## O vacancy near the interface of monoclinic HfO2(001) on amorphous SiO2, 0.5 Å into the monoclinic HfO2 from interface 2, at a site bonded to 2 Hf + 1 Si
hybrid DFT (HSE06) results
remark: one site in one model
net spin moment (charge state +1): 1 μB
shortest distance across the vacancy, Hf-Hf (charge state +1): 4.58 Å
largest Hirshfeld spin of one atom, on Si (charge state +1): 0.69 μB

## V_O near the interface of SiO2 and Si3N4, with SiO2 on top, a-SiO2 side, 1.5 Å from interface 1, site with 2 Si nearest neighbors
hybrid DFT (HSE06) results
remark: one site in one model
net spin moment (charge state +2): 0.00 μB
shortest distance across the vacancy, Si-Si (charge state +2): 4.04 Å

## a Ga vacancy with added H near the interface of amorphous HfO2 on amorphous InGa3Zn2O8, 3.0 Å into the amorphous InGa3Zn2O8 from interface 1
hybrid DFT (HSE06) results
remark: one site in one model; the passivant doesn't stay bonded at the defect; the defect moves or rebonds away from this site
net spin moment (charge state +3): 1 μB
length of the H atom's shortest bond, to O (charge state +3): 0.968 Å
intrinsic atomic orbital (IAO) charge of the H atom (charge state +3): 0.39 e
largest Hirshfeld spin of one atom, on O (charge state +3): 0.44 μB

## Nb on Hf's site beside a vacancy of S in free-standing monolayer 1T-HfS2
hybrid DFT (HSE06) results
remark: such sites, shapes and spins missed their lab check
net spin moment (charge 0): 3 μB
distance from the Nb atom to its nearest neighbour, S (charge 0): 2.40 Å
Bader charge of the Nb atom (charge 0): 1.52 e
net spin moment (charge -1): 4 μB
distance from the Nb atom to its nearest neighbour, S (charge -1): 2.48 Å
Bader charge of the Nb atom (charge -1): 1.40 e

## V_Si near the Si3N4/Si(001) interface, site bonded to 2 N + 2 Si, 1.1 Å into Si from interface 2
hybrid DFT (HSE06) results
remark: one site in one model
net spin moment (charge state 0): 0.00 μB
shortest distance across the vacancy, N-Si (charge state 0): 1.71 Å

## complex of one oxygen vacancy and 2 chlorine atoms near the a-SiO2/a-InGaZnO4 interface, 0.8 Å into the a-InGaZnO4 from interface 1
hybrid DFT (HSE06) results
remark: one site in one model
net spin moment (charge state +1): 1 μB
largest Hirshfeld spin of one atom, on Cl (charge state +1): 0.80 μB

## N dangling bond (backed by three Ga) with added H near the interface of SiO2 on the polar faces of Al0.25Ga0.75N, distance from interface 2 1.1 Å, within Al0.25Ga0.75N, (000-1) N-face in contact with SiO2
hybrid DFT (HSE06) results
remark: one site in one model
net spin moment (charge state 0): 0.00 μB

## Si vacancy with added 3 H near the interface of SiO2 on the polar faces of 4H-SiC, 3.2 Å into the 4H-SiC from its (0001) silicon-face interface with SiO2 (interface 1)
hybrid DFT (HSE06) results
remark: one site in one model
net spin moment (charge state -1): 0.00 μB

## a Si dangling bond (backed by three Si) near the interface of SiO2 on Si(001) under 1.5% biaxial compression, 0.9 Å into the Si from interface 2
hybrid DFT (HSE06) results
remark: one site in one model
net spin moment (charge state -1): 0.00 μB
length of the Si atom's shortest bond, to Si (charge state -1): 2.362 Å
intrinsic atomic orbital (IAO) charge of the Si atom (charge state -1): -0.29 e

## Au substitutional at the Mo site of freestanding single-layer 2H-MoSe2
hybrid DFT (HSE06) results
remark: may be a broken-symmetry spin state; such sites, shapes and spins missed their lab check
net spin moment (charge -2): 1 μB

## single S adatom on a freestanding 1T-PtS2 monolayer
hybrid DFT (HSE06) results
remark: such sites, shapes and spins missed their lab check
net spin moment (charge +1): 1 μB
net spin moment (charge 0): 0.0 μB
net spin moment (charge -1): 1 μB

## complex of one oxygen vacancy and 2 fluorine atoms near the a-Al2O3/a-InGaZnO4 interface, 2.0 Å into the a-Al2O3 from interface 2
hybrid DFT (HSE06) results
remark: one site in one model
net spin moment (charge state 0): 0.00 μB

## unsupported defect-free hexagonal BL SiO2 carrying a single hydrogen atom, activated complex for permeation
RPBE-D3(0) on r2SCAN+rVV10 geometries results
net spin moment: 1 μB

## substitutional Nb on the Mo site with an adjacent H adatom in freestanding single-layer 2H-MoTe2
hybrid DFT (HSE06) results
remark: the same atoms are lower as another defect; may be a broken-symmetry spin state; such sites, shapes and spins missed their lab check
net spin moment (charge -1): 1 μB

## Hf monovacancy in a freestanding 1T-phase HfSe2 monolayer
hybrid DFT (HSE06) results
remark: such sites, shapes and spins missed their lab check
net spin moment (charge +2): 0.0 μB
net spin moment (charge 0): 0.0 μB
net spin moment (charge -1): 1 μB
net spin moment (charge -2): 0.0 μB

## substitutional Nb on the W site in freestanding WSi2N4 monolayer
hybrid DFT (HSE06) results
remark: such sites, shapes and spins missed their lab check
net spin moment (charge 0): 1 μB
distance from the Nb atom to its nearest neighbour, N (charge 0): 2.11 Å
Bader charge of the Nb atom (charge 0): 2.03 e
net spin moment (charge -1): 0.0 μB
distance from the Nb atom to its nearest neighbour, N (charge -1): 2.12 Å
Bader charge of the Nb atom (charge -1): 2.01 e

## substitutional P on the In site in freestanding InSe monolayer
hybrid DFT (HSE06) results
remark: such sites, shapes and spins missed their lab check
net spin moment (charge 0): 0.0 μB
distance from the P atom to its nearest neighbour, Se (charge 0): 2.29 Å
Bader charge of the P atom (charge 0): -0.11 e
net spin moment (charge -1): 1 μB
distance from the P atom to its nearest neighbour, Se (charge -1): 2.29 Å
Bader charge of the P atom (charge -1): -0.28 e

## interstitial H near the interface of amorphous HfO2 on amorphous InGaZnO4, 1.9 Å into the amorphous InGaZnO4 from interface 1, bonded to 1 O at charge +1, bonded to 1 O at charge -1
hybrid DFT (HSE06) results
remark: one site in one model; its depth differs with its charge
net spin moment (charge state +1): 0.00 μB
length of the H atom's shortest bond, to O (charge state +1): 0.967 Å
intrinsic atomic orbital (IAO) charge of the H atom (charge state +1): 0.38 e

## Re_Mo in free-standing monolayer 2H-MoS2 under 2% biaxial tensile strain
hybrid DFT (HSE06) results
remark: such sites, shapes and spins missed their lab check
net spin moment (charge +1): 0.0 μB
distance from the Re atom to its nearest neighbour, S (charge +1): 2.38 Å
Bader charge of the Re atom (charge +1): 1.06 e
net spin moment (charge 0): 1 μB
distance from the Re atom to its nearest neighbour, S (charge 0): 2.38 Å
Bader charge of the Re atom (charge 0): 1.08 e

## monolayer puckered SnS (free-standing) containing Sb_Sn
hybrid DFT (HSE06) results
remark: such sites, shapes and spins missed their lab check
net spin moment (charge -1): 0.0 μB
distance from the Sb atom to its nearest neighbour, S (charge -1): 2.46 Å
Bader charge of the Sb atom (charge -1): 0.63 e
net spin moment (charge -2): 1 μB
distance from the Sb atom to its nearest neighbour, S (charge -2): 2.45 Å
Bader charge of the Sb atom (charge -2): 0.25 e

## V substituting for S in a free-standing 2H-WS2 monolayer
hybrid DFT (HSE06) results
remark: such sites, shapes and spins missed their lab check
net spin moment (charge +1): 2 μB
distance from the V atom to its nearest neighbour, S (charge +1): 2.54 Å
Bader charge of the V atom (charge +1): 1.04 e
distance from the V atom to its nearest neighbour, W (charge 0): 2.60 Å
Bader charge of the V atom (charge 0): 0.96 e
net spin moment (charge -1): 2 μB

## missing O atom with N added, near the boundary of amorphous Al2O3 on amorphous InGaZn4O7, 0.1 Å into the a-Al2O3 from interface 1
hybrid DFT (HSE06) results
remark: one site in one model
net spin moment (charge state +3): 0.00 μB
length of the N atom's shortest bond, to O (charge state +3): 1.219 Å
intrinsic atomic orbital (IAO) charge of the N atom (charge state +3): -0.19 e

## isolated Cr adatom on an unsupported hBN monolayer
hybrid DFT (HSE06) results
remark: such sites, shapes and spins missed their lab check
net spin moment (charge +1): 5 μB
distance from the Cr atom to its nearest neighbour, N (charge +1): 2.13 Å
Bader charge of the Cr atom (charge +1): 0.86 e
net spin moment (charge 0): 6 μB
distance from the Cr atom to its nearest neighbour, B (charge 0): 3.97 Å
Bader charge of the Cr atom (charge 0): 0.03 e

## an O vacancy with added S near the interface of amorphous Al2O3 on amorphous InGa3Zn2O8, 0.3 Å into the amorphous InGa3Zn2O8 from interface 1
hybrid DFT (HSE06) results
remark: one site in one model
net spin moment (charge state +3): 1 μB
length of the S atom's shortest bond, to O (charge state +3): 1.589 Å
intrinsic atomic orbital (IAO) charge of the S atom (charge state +3): 0.55 e
largest Hirshfeld spin of one atom, on S (charge state +3): 0.61 μB